Relaxed structures from a DFT study of these cases:
- an O vacancy with added S near the interface of amorphous Al2O3 on amorphous InGa3Zn2O8
- an O vacancy near the interface of amorphous Al2O3 on amorphous InGa3Zn2O8

They can include metastable forms and reference structures, such as a clean host or a free molecule. Learned potentials proposed many of the starting structures, and made any amorphous part.

A periodic cell (Al52Ga30In10O157SZn20, charge +5, net moment 1 μB), relaxed in r2SCAN:
270
Lattice="11 0 0 0 11 0 0 0 25.3497" pbc="T T T"
Ga 8.316 3.843 0.245
O 7.896 9.377 0.173
O 0.294 9.854 0.262
In 2.505 3.843 0.443
O 5.496 7.063 0.377
Zn 7.579 0.323 0.687
Zn 3.631 0.633 0.693
Ga 5.528 5.182 0.928
Ga 9.596 9.064 0.907
Ga 3.412 7.244 1.001
O 8.895 5.434 1.071
O 5.883 3.215 1.201
O 3.671 5.384 1.215
O 1.515 7.671 1.206
In 10.953 6.141 1.25
O 8.985 2.801 1.649
O 0.403 0.948 1.749
O 3.037 2.249 1.674
Zn 10.919 2.82 1.706
O 3.279 10.098 1.77
Zn 1.449 9.622 1.888
O 6.255 0.346 2.138
O 8.979 10.531 2.098
O 0.755 4.432 2.315
O 9.816 7.75 2.305
Ga 6.014 2.076 2.604
O 6.013 5.525 2.746
Zn 8.233 6.385 2.672
O 3.961 7.774 2.73
O 7.165 8.017 2.848
Ga 10.296 0.337 3.096
Zn 8.626 3.685 3.271
Ga 2.801 1.966 3.442
Ga 5.615 7.268 3.364
In 7.255 9.991 3.392
Ga 3.855 9.89 3.473
O 0.332 9.765 3.562
O 4.625 2.539 3.841
Zn 4.738 4.572 3.814
O 0.9 6.697 3.863
Ga 10.637 8.022 3.943
O 7.225 2.428 3.97
Ga 1.239 4.81 4.048
O 2.842 0.335 4.208
O 9.997 1.769 4.243
Zn 2.754 7.121 4.202
O 8.685 5.277 4.254
O 5.421 9.783 4.42
O 1.73 2.939 4.536
O 3.098 5.215 4.641
O 8.544 10.638 4.911
O 2.954 8.858 4.984
Zn 1.54 10.216 5.047
Ga 8.316 1.491 5.178
O 5.252 7.225 5.178
Ga 5.505 2.479 5.515
O 5.879 4.292 5.582
Zn 10.738 2.867 5.709
O 10.01 7.987 5.652
O 0.512 4.68 5.809
Ga 4.595 8.819 5.953
O 6.678 1.241 6.239
In 7.799 5.004 6.154
O 8.785 2.896 6.409
In 2.462 3.846 6.43
Zn 4.798 5.847 6.371
Zn 10.697 6.27 6.574
In 9 9.509 6.629
O 4.046 2.389 6.701
O 0.595 10.282 6.69
O 4.448 10.421 6.994
O 6.995 9.145 7.231
O 0.983 2.352 7.271
Ga 6.23 10.8 7.334
Zn 1.825 0.592 7.352
O 9.111 5.789 7.499
O 1.197 7.045 7.525
O 3.624 5.047 7.699
O 6.303 6.006 7.663
O 4.157 7.996 7.729
Ga 0.763 8.755 7.77
O 8.833 0.247 7.917
In 7.924 2.151 8.27
Ga 4.427 1.871 8.42
Zn 2.813 6.661 8.568
O 9.994 8.906 8.587
Ga 3.793 9.695 8.662
O 3.058 0.734 8.833
O 6.059 1.06 8.757
In 6.123 7.8 8.754
Ga 0.276 2.585 8.937
Ga 5.397 4.785 8.866
O 1.981 9.41 8.938
O 7.056 3.903 9.005
Zn 8.726 4.996 9.185
O 9.584 3.114 9.393
O 4.424 3.258 9.634
Ga 9.534 10.653 9.56
O 5.33 9.582 9.709
O 0.027 0.888 9.843
O 1.391 3.806 9.764
O 4.801 6.25 9.89
Ga 9.484 7.825 10.072
Zn 1.744 0.018 10.181
O 7.655 7.642 10.22
O 9.921 6.088 10.395
O 8.174 0.643 10.515
Zn 6.226 0.108 10.581
Ga 2.917 3.221 10.644
O 2.065 6.729 10.575
O 9.9 9.397 11.072
In 0.64 5.24 11.174
In 9.453 2.077 11.273
O 2.761 9.843 11.277
O 2.456 1.649 11.496
Ga 4.108 6.065 11.56
Ga 2.155 8.223 11.662
O 8.209 3.846 11.932
Zn 7.204 6.993 11.916
O 3.072 4.528 11.982
O 5.288 0.713 12.232
O 10.996 3.203 12.224
O 5.792 5.85 12.421
Zn 3.546 0.037 12.489
O 10.352 0.728 12.743
O 3.586 7.5 12.652
Ga 1.088 1.518 12.752
Ga 10.473 9.772 12.798
O 0.704 8.329 12.898
O 0.26 5.525 13.289
S 8.083 3.615 13.411
O 7.904 2.035 13.549
O 8.024 7.682 13.532
O 1.843 0.018 13.584
Zn 3.474 3.408 13.562
O 5.371 3.35 13.643
Ga 5.963 1.445 13.751
Al 0.287 3.853 13.932
O 1.721 2.73 14.032
Al 5.75 5.051 13.951
Al 0.587 7.042 14.145
Al 3.735 7.6 14.401
Ga 7 8.962 14.399
O 9.695 10.084 14.462
O 6.742 10.741 14.463
Ga 9.329 0.943 14.61
O 4.299 5.811 14.862
O 10.272 2.613 14.988
O 2.116 6.837 14.978
O 3.391 9.309 14.988
O 6.952 5.732 15.07
Al 8.571 6.795 15.146
O 5.51 8 15.061
O 10.27 7.497 15.174
Al 2.086 10.514 15.248
O 5.503 1.634 15.558
O 3.303 3.619 15.71
O 0.832 4.364 15.684
Al 2.554 5.308 15.806
Al 1.778 2.683 15.935
O 8.2 8.525 15.991
Al 10.053 9.095 15.996
O 0.739 9.722 16.082
O 8.441 0.654 16.212
O 2.321 1.028 16.153
O 9.09 5.43 16.229
Al 5.448 6.356 16.221
Al 6.617 0.43 16.291
Al 9.818 3.817 16.321
Al 4.798 3.003 16.506
O 8.058 3.186 16.455
Al 4.286 9.183 16.547
O 5.606 4.542 16.823
Al 7.405 4.78 16.91
O 5.888 9.881 16.894
O 4.238 7.483 17.11
O 6.796 6.775 17.337
Al 6.987 8.549 17.258
O 3.054 10.025 17.469
Al 8.384 1.83 17.647
O 2.707 5.414 17.578
O 1.404 2.78 17.752
Al 1.255 9.551 17.811
O 4.211 2.103 17.883
Al 2.899 0.798 17.992
O 6.715 1.245 17.965
O 9.897 3.182 18.047
O 10.314 9.089 18.09
O 1.518 7.841 18.198
Al 3.061 7.006 18.336
O 1.145 0.238 18.53
Al 1.562 4.415 18.482
O 0.17 5.459 18.46
O 9.55 0.812 18.598
Al 0.054 1.814 18.623
O 7.767 4.833 18.704
Al 10.916 7.271 18.933
O 7.398 8.625 18.896
Al 9.545 4.912 19.059
Al 7.49 6.716 19.06
O 9.228 6.751 19.148
Al 5.331 1.554 19.218
Al 9.541 10.21 19.405
O 3.597 0.64 19.692
O 4.909 9.086 19.786
O 3.607 6.71 19.959
Al 6.554 9.749 20.037
O 6.133 2.908 20.191
O 2.06 4.252 20.182
O 6.165 6.34 20.164
O 0.66 1.877 20.271
Al 1.173 0.079 20.439
O 2.133 9.547 20.426
O 6.029 0.449 20.466
O 8.21 10.297 20.513
O 0.406 7.258 20.638
Al 6.132 4.619 20.685
O 9.941 4.557 20.721
Al 3.81 10.126 20.738
O 10.657 10.223 20.746
Al 3.073 5.464 21.041
Al 5.122 7.631 20.983
Al 1.458 2.973 21.321
Al 6.784 1.729 21.511
O 4.475 4.51 21.502
Al 1.82 8.077 21.566
O 6.542 8.74 21.586
Al 0.211 5.715 21.652
O 3.669 8.414 21.94
O 8.419 2.357 21.952
O 7.3 4.85 22.051
O 1.961 6.243 22.126
Al 7.898 9.689 22.139
O 1.24 0.299 22.216
Al 8.959 4.17 22.172
O 2.82 2.369 22.28
O 0.606 3.972 22.449
O 4.119 10.924 22.435
Al 10.821 10.16 22.591
Al 4.258 3.256 22.715
O 9.859 5.928 22.802
O 5.223 6.676 22.798
O 9.338 9.029 22.832
O 7.244 0.179 22.927
O 5.761 2.37 22.851
Al 2.667 0.738 23.048
O 0.952 8.775 23.036
Al 6.641 5.822 23.393
Al 8.726 1.587 23.54
Al 4.297 8.003 23.539
Al 9.366 7.403 23.586
Al 5.526 10.872 23.55
O 10.146 0.529 23.847
O 9.366 3.571 23.94
O 7.66 7.135 24.004
Al 0.125 3.92 24.115
O 5.504 9.192 24.143
O 4.144 3.496 24.443
O 2.964 7.937 24.648
O 2.211 0.477 24.688
O 6.644 4.595 24.733
Al 5.8 2.605 24.776
Al 1.139 8.328 24.788
O 5.194 0.891 24.936
O 7.62 1.966 24.902
O 0.968 5.15 25.015
O 10.373 7.635 25.01
O 0.649 2.566 25.109
Al 6.677 8.211 25.065
Al 0.515 0.713 25.238

A periodic cell (Al52Ga30In10O157SZn20, charge +6), relaxed in r2SCAN:
270
Lattice="11 0 0 0 11 0 0 0 25.3497" pbc="T T T"
Ga 8.314 3.82 0.218
O 7.858 9.348 0.192
O 0.293 9.84 0.279
In 2.501 3.819 0.412
O 5.494 7.035 0.418
Zn 7.503 0.289 0.682
Zn 3.644 0.662 0.723
Ga 5.525 5.149 0.918
Ga 9.571 9.066 0.903
Ga 3.397 7.189 0.984
O 8.843 5.425 1.079
O 5.852 3.197 1.203
O 3.662 5.346 1.22
In 10.91 6.122 1.242
O 1.501 7.651 1.218
O 9.008 2.806 1.631
O 0.405 0.957 1.738
O 3.014 2.268 1.721
Zn 10.938 2.827 1.689
Zn 1.469 9.572 1.88
O 3.186 10.34 2.03
O 8.955 10.524 2.101
O 6.227 0.349 2.186
O 9.784 7.741 2.31
O 0.692 4.45 2.357
Ga 6.044 2.096 2.627
O 5.995 5.503 2.748
Zn 8.189 6.412 2.657
O 3.932 7.811 2.681
O 7.128 8.039 2.888
Ga 10.289 0.343 3.058
Zn 8.654 3.768 3.206
Ga 5.568 7.254 3.293
In 7.235 10.002 3.427
Ga 2.775 1.963 3.475
O 0.312 9.757 3.535
Ga 3.817 10.028 3.667
Zn 4.709 4.562 3.81
O 4.623 2.512 3.882
O 7.294 2.494 3.924
O 0.899 6.71 3.905
Ga 10.614 8.004 3.926
Ga 1.214 4.825 4.074
Zn 2.766 7.132 4.149
O 8.699 5.329 4.243
O 10.063 1.723 4.269
O 2.777 0.447 4.548
O 1.747 2.976 4.572
O 5.409 9.886 4.564
O 3.093 5.232 4.652
O 8.525 10.641 4.938
O 2.943 8.868 4.986
Ga 8.353 1.524 5.129
O 5.217 7.228 5.118
Zn 1.349 10.04 5.089
Ga 5.467 2.5 5.56
O 5.882 4.278 5.616
Zn 10.842 2.791 5.741
O 10.202 8.135 5.703
O 0.501 4.689 5.845
Ga 4.581 8.781 5.965
O 6.678 1.264 6.133
In 7.86 4.969 6.139
O 8.832 2.896 6.397
Zn 4.867 5.868 6.358
In 2.456 3.951 6.482
Zn 2.606 0.776 6.575
Zn 10.78 6.334 6.601
In 9.009 9.515 6.665
O 4.011 2.279 6.818
O 1.157 10.402 6.92
O 4.351 10.498 7.03
O 6.988 9.209 7.226
Ga 6.192 10.844 7.161
O 1.195 2.326 7.254
O 9.139 5.898 7.438
O 1.337 7.051 7.506
O 6.377 6.022 7.643
O 3.722 5.047 7.7
O 4.286 8.034 7.701
Ga 0.975 8.786 7.788
O 9.04 0.276 7.853
In 8.058 2.135 8.282
Ga 4.514 1.825 8.579
Zn 2.925 6.669 8.604
O 10.179 8.954 8.557
O 6.175 1.021 8.661
In 6.232 7.798 8.746
Ga 3.918 9.69 8.718
Ga 0.449 2.581 8.893
Ga 5.497 4.798 8.859
O 7.167 3.916 8.95
Zn 8.849 5.037 9.103
O 2.202 9.101 9.159
O 9.748 3.188 9.331
O 3.422 0.576 9.376
Ga 9.694 10.728 9.534
O 4.543 3.284 9.678
O 1.544 3.804 9.797
O 4.829 6.281 9.837
O 5.401 9.5 9.828
Zn 1.621 10.825 9.848
O 0.145 0.973 9.862
Ga 9.651 7.925 10.082
O 7.805 7.781 10.171
O 8.304 0.772 10.35
O 10.01 6.152 10.337
Zn 6.51 0.013 10.415
Ga 3.053 3.317 10.726
O 2.176 6.675 10.678
O 10.08 9.518 11.046
In 0.642 5.225 11.191
In 9.462 2.258 11.254
Zn 3.779 0.182 11.5
Ga 4.08 6.229 11.517
O 2.265 10.101 11.527
Ga 2.111 8.306 11.649
Zn 7.328 7.081 11.828
O 2.75 1.898 11.921
O 5.492 0.709 11.984
O 8.022 3.715 11.993
O 3.334 4.562 12.099
O 0.101 3.256 12.161
O 5.793 6.12 12.354
O 3.603 7.697 12.617
O 10.198 0.892 12.702
Ga 1.07 1.432 12.737
O 0.641 8.215 12.835
Ga 10.714 9.903 12.831
O 0.195 5.488 13.289
S 7.65 3.472 13.429
O 7.728 1.883 13.53
Zn 3.273 3.259 13.517
O 6.087 3.63 13.516
O 8.051 7.592 13.536
Ga 5.976 1.022 13.662
O 1.199 10.844 13.717
Al 5.734 5.385 13.887
Al 0.236 3.829 13.954
O 1.528 2.566 14.121
Al 0.547 6.995 14.115
O 9.594 10.077 14.348
Al 3.661 7.69 14.38
Ga 6.965 8.796 14.382
Ga 9.278 0.962 14.509
O 6.682 10.556 14.482
O 4.259 5.81 14.827
O 10.037 2.768 14.902
O 2.098 6.847 14.922
O 5.431 7.958 15.015
O 3.289 9.351 15.038
O 6.911 5.803 15.105
Al 8.553 6.72 15.181
O 10.234 7.433 15.165
Al 1.905 10.47 15.278
O 5.501 1.616 15.376
O 3.378 3.523 15.512
O 0.96 4.364 15.614
Al 2.558 5.29 15.719
Al 9.968 9.083 15.798
Al 1.789 2.66 15.94
O 8.166 8.485 16.001
O 8.386 0.676 16.144
O 2.268 0.975 16.148
Al 5.375 6.356 16.248
O 0.589 9.685 16.188
Al 6.566 0.385 16.261
Al 9.549 3.736 16.323
O 8.99 5.394 16.335
Al 4.822 2.956 16.441
O 7.847 3.164 16.578
Al 4.174 9.199 16.603
O 5.512 4.546 16.839
O 5.815 9.842 16.871
Al 7.286 4.796 17.048
O 4.179 7.48 17.096
Al 6.937 8.538 17.272
O 6.727 6.758 17.389
O 2.705 5.355 17.509
O 2.957 9.991 17.551
Al 8.305 1.753 17.669
O 1.371 2.76 17.734
O 4.19 2.045 17.793
O 6.636 1.151 17.932
Al 1.155 9.506 17.922
Al 2.829 0.772 17.99
O 9.823 3.134 18.017
O 1.485 7.777 18.202
Al 3.013 6.949 18.309
Al 1.528 4.404 18.447
O 10.352 9.039 18.375
O 0.133 5.436 18.489
O 1.086 0.247 18.565
O 9.485 0.771 18.618
Al -0.001 1.793 18.626
O 7.667 4.82 18.836
O 7.363 8.64 18.904
Al 10.87 7.279 18.975
Al 9.505 4.902 19.083
Al 7.456 6.763 19.114
Al 5.266 1.516 19.202
O 9.183 6.716 19.159
Al 9.519 10.197 19.496
O 3.579 0.655 19.678
O 4.872 9.099 19.792
O 3.587 6.696 19.93
O 6.099 2.884 20.143
O 2.061 4.238 20.147
Al 6.518 9.751 20.066
O 6.132 6.374 20.195
O 0.611 1.895 20.28
O 2.069 9.563 20.431
Al 1.113 0.106 20.488
O 6.004 0.448 20.472
Al 6.168 4.617 20.596
O 8.165 10.273 20.563
O 9.919 4.527 20.735
O 0.354 7.251 20.679
Al 3.759 10.128 20.735
O 10.597 10.298 20.853
Al 3.073 5.446 21.017
Al 5.067 7.634 20.976
Al 1.456 2.979 21.306
Al 6.752 1.748 21.473
O 4.492 4.501 21.464
Al 1.776 8.068 21.57
O 6.486 8.738 21.613
Al 0.198 5.695 21.662
O 3.622 8.411 21.93
O 8.388 2.323 21.961
O 7.282 4.826 22.023
O 1.96 6.229 22.107
Al 8.936 4.137 22.179
Al 7.868 9.647 22.176
O 1.233 0.312 22.265
O 2.82 2.366 22.263
O 0.619 3.973 22.448
O 4.103 10.914 22.441
Al 10.8 10.163 22.649
Al 4.262 3.257 22.683
O 5.746 2.337 22.843
O 9.854 5.903 22.822
O 5.175 6.663 22.818
O 9.316 9.004 22.869
O 7.249 0.137 22.99
Al 2.669 0.75 23.07
O 0.933 8.767 23.056
Al 6.606 5.796 23.361
Al 8.661 1.5 23.533
Al 4.258 8.003 23.525
Al 9.343 7.373 23.596
Al 5.51 10.852 23.554
O 10.124 0.507 23.887
O 9.359 3.565 23.938
O 7.629 7.106 23.992
Al 0.113 3.915 24.103
O 5.465 9.174 24.162
O 4.133 3.468 24.424
O 2.232 0.466 24.722
O 6.621 4.564 24.712
O 2.946 7.933 24.663
Al 5.792 2.593 24.767
Al 1.115 8.309 24.795
O 7.602 1.954 24.914
O 5.2 0.868 24.956
O 0.951 5.138 25.029
O 10.346 7.623 25.028
O 0.67 2.562 25.091
Al 6.648 8.178 25.056
Al 0.518 0.707 25.241

A periodic cell (Al52Ga30In10O157SZn20, charge +6), relaxed in r2SCAN:
270
Lattice="11 0 0 0 11 0 0 0 25.3497" pbc="T T T"
O 7.882 9.357 0.202
Ga 8.293 3.833 0.272
O 0.305 9.856 0.344
O 5.483 7.032 0.369
In 2.495 3.806 0.503
Zn 7.599 0.307 0.67
Zn 3.707 0.612 0.75
Ga 5.519 5.141 0.932
Ga 9.587 9.05 0.93
Ga 3.396 7.194 1.013
O 8.883 5.418 1.066
O 5.92 3.174 1.218
O 3.668 5.351 1.236
In 10.935 6.119 1.237
O 1.505 7.659 1.233
O 9.001 2.763 1.623
O 3.059 2.219 1.725
O 0.437 0.956 1.843
Zn 10.92 2.811 1.756
Zn 1.484 9.57 1.938
O 3.215 10.3 2.049
O 6.266 0.304 2.119
O 9.003 10.512 2.107
O 0.76 4.428 2.319
O 9.801 7.698 2.3
Ga 6.046 2.027 2.626
Zn 8.202 6.316 2.689
O 3.955 7.781 2.709
O 5.997 5.476 2.751
O 7.164 7.973 2.855
Ga 10.301 0.293 3.15
Zn 8.67 3.591 3.289
Ga 5.598 7.231 3.331
In 7.266 9.957 3.376
Ga 2.77 1.858 3.466
O 0.335 9.703 3.594
Ga 3.846 9.913 3.68
Zn 4.762 4.471 3.832
O 4.62 2.419 3.865
O 0.969 6.671 3.877
Ga 10.649 7.931 3.904
O 7.283 2.362 3.953
Ga 1.257 4.779 4.057
Zn 2.833 7.072 4.24
O 9.987 1.726 4.288
O 8.675 5.199 4.251
O 1.744 2.92 4.518
O 5.47 9.768 4.481
O 2.787 0.352 4.551
O 3.133 5.157 4.678
O 8.6 10.532 4.902
O 5.26 7.131 5.146
O 3.063 8.79 5.056
Zn 1.43 9.863 5.137
Ga 8.301 1.39 5.216
Ga 5.441 2.335 5.551
O 5.845 4.128 5.622
O 10.083 7.94 5.624
Zn 10.816 2.753 5.734
O 0.495 4.633 5.801
Ga 4.793 8.745 6.027
O 6.61 1.065 6.087
In 7.801 4.861 6.141
Zn 4.802 5.751 6.339
O 8.774 2.747 6.5
In 2.442 3.85 6.468
Zn 2.61 0.668 6.567
Zn 10.729 6.242 6.585
In 8.84 9.227 6.577
O 3.963 2.191 6.79
O 1.23 10.274 6.947
O 6.758 8.937 7.016
O 4.454 10.424 7.07
O 1.164 2.28 7.187
O 9.102 5.762 7.419
O 1.257 7.054 7.432
Ga 6.382 10.747 7.356
O 6.314 5.851 7.604
O 3.664 4.978 7.727
O 4.201 7.923 7.764
O 8.448 10.912 7.835
Ga 0.887 8.745 7.897
In 8.035 2.129 8.434
Ga 4.453 1.718 8.539
Zn 2.795 6.58 8.501
O 10.05 8.82 8.505
O 6.147 1.052 8.708
In 6.171 7.639 8.737
Ga 3.881 9.609 8.696
Ga 0.375 2.423 8.834
Ga 5.485 4.668 8.868
Zn 8.918 4.973 9.141
O 0.045 0.635 9.22
O 7.188 3.915 9.197
O 2.127 9.014 9.321
O 3.39 0.468 9.359
O 9.747 3.083 9.401
Ga 9.54 10.566 9.416
O 4.51 3.184 9.631
O 5.473 9.449 9.697
O 1.509 3.489 9.865
O 5.109 6.089 10.031
Zn 1.569 10.895 9.951
O 7.726 7.296 10.132
Ga 9.511 7.785 10.123
O 8.328 0.807 10.245
O 10.163 6.095 10.229
Zn 6.588 10.933 10.385
O 2.265 6.556 10.478
Ga 3.076 3.175 10.749
O 9.729 9.432 10.991
In 0.702 5.09 11.146
Zn 6.916 5.988 11.278
Ga 2.104 8.325 11.305
In 9.443 2.098 11.437
Zn 3.976 0.028 11.473
Ga 3.946 6.142 11.55
O 2.325 10.168 11.561
O 10.989 0.711 11.966
O 3.136 1.807 12.031
O 3.101 4.516 12.034
O 5.708 0.218 12.052
O 10.761 3.426 12.174
O 7.78 4.497 12.374
O 0.593 8.241 12.48
O 5.501 5.981 12.555
O 3.337 7.652 12.551
Ga 10.795 9.963 12.621
Ga 1.553 1.161 12.848
O 8.203 1.467 13.064
O 5.85 3.097 13.092
O 0.429 5.491 13.251
Ga 6.353 1.205 13.435
Zn 3.706 3.33 13.472
S 7.218 3.809 13.59
Al 0.254 3.795 13.843
Al 0.621 7.095 13.837
O 7.66 7.302 13.89
O 1.329 10.691 13.885
O 1.631 2.634 13.996
Ga 6.879 8.982 13.957
Al 5.927 6.436 14.157
O 9.701 10.286 14.164
Al 3.547 7.819 14.312
O 5.338 8.13 14.273
O 6.81 10.65 14.448
Ga 9.171 1.078 14.564
O 6.693 4.857 14.618
O 10.142 2.72 14.941
O 2.023 6.948 14.874
O 10.345 7.686 14.861
O 4.263 6.11 15.126
Al 8.79 6.979 15.243
O 5.668 1.678 15.336
O 3.301 9.309 15.276
O 3.448 3.641 15.482
Al 1.965 10.485 15.472
Al 2.508 5.404 15.64
Al 10.043 9.3 15.607
O 0.945 4.37 15.659
Al 1.863 2.736 15.84
O 8.992 5.412 15.991
Al 6.551 0.329 16.172
O 8.395 0.616 16.181
O 2.305 1.078 16.152
O 8.469 8.556 16.164
Al 9.774 3.825 16.317
O 0.541 9.832 16.329
Al 4.87 2.909 16.384
O 6.62 6.672 16.474
O 8.092 3.189 16.715
O 5.854 9.734 16.709
Al 4.918 6.046 16.785
Al 4.15 9.278 16.84
Al 7.37 4.828 16.858
O 5.596 4.42 17.02
Al 6.947 8.367 17.032
O 4.305 7.607 17.415
O 2.85 5.514 17.479
Al 8.216 1.681 17.627
O 2.92 10.19 17.633
O 4.25 2.079 17.778
O 1.599 2.823 17.776
O 6.597 1.055 17.899
Al 2.771 1.02 18.037
O 10.201 3.517 18.045
Al 1.132 9.684 18.045
O 1.53 7.976 18.306
Al 1.57 4.52 18.432
O 7.887 5.154 18.533
O 0.283 5.729 18.522
Al 2.979 7.104 18.462
O 1.048 0.414 18.646
O 10.445 9.209 18.625
O 9.495 1.05 18.664
Al 0.056 2.014 18.666
O 7.054 8.332 18.724
Al 9.668 5.073 19.06
Al 10.924 7.498 19.142
Al 5.282 1.547 19.198
Al 7.571 6.756 19.355
O 9.282 6.881 19.453
Al 9.578 10.443 19.519
O 3.557 0.818 19.724
O 4.746 9.139 19.776
Al 6.439 9.668 19.893
O 3.587 6.708 20.027
O 6.157 2.888 20.165
O 2.052 4.344 20.172
O 6.091 6.24 20.162
O 0.611 2.034 20.34
O 8.11 10.104 20.298
O 5.997 0.407 20.413
O 2.031 9.718 20.54
Al 1.067 0.259 20.591
O 9.954 4.603 20.724
Al 3.748 10.276 20.732
Al 6.05 4.556 20.778
O 0.438 7.367 20.814
Al 5.033 7.62 20.973
O 10.474 10.592 20.981
Al 3.042 5.495 21.134
Al 1.482 3.08 21.353
O 6.518 8.633 21.446
Al 6.778 1.652 21.533
O 4.421 4.482 21.556
Al 0.216 5.779 21.735
Al 1.81 8.183 21.693
O 8.416 2.351 21.968
O 3.632 8.435 21.977
Al 7.85 9.64 22.006
O 7.285 4.849 22.066
Al 8.963 4.195 22.157
O 1.967 6.281 22.24
O 2.788 2.411 22.346
O 1.191 0.421 22.364
O 0.608 4.042 22.486
O 4.077 10.966 22.45
Al 10.76 10.263 22.734
O 7.153 0.117 22.778
O 5.755 2.373 22.848
Al 4.244 3.244 22.78
O 9.816 5.946 22.83
O 5.182 6.652 22.799
O 9.275 9.057 22.824
Al 2.655 0.782 23.141
O 0.925 8.883 23.127
Al 6.617 5.822 23.412
Al 5.508 10.843 23.526
Al 8.827 1.717 23.587
Al 9.331 7.437 23.594
Al 4.274 7.98 23.559
O 9.389 3.555 23.946
O 10.122 0.549 23.991
O 7.632 7.138 24.004
Al 0.148 3.916 24.149
O 5.5 9.166 24.118
O 4.152 3.455 24.507
O 6.639 4.577 24.74
O 2.955 7.96 24.691
O 2.249 0.458 24.789
Al 5.815 2.569 24.787
Al 1.127 8.355 24.84
O 5.215 0.852 24.93
O 7.619 1.944 24.879
O 0.983 5.148 25.039
O 10.357 7.657 25.014
O 0.675 2.56 25.147
Al 6.661 8.202 25.076
Al 0.55 0.709 25.341
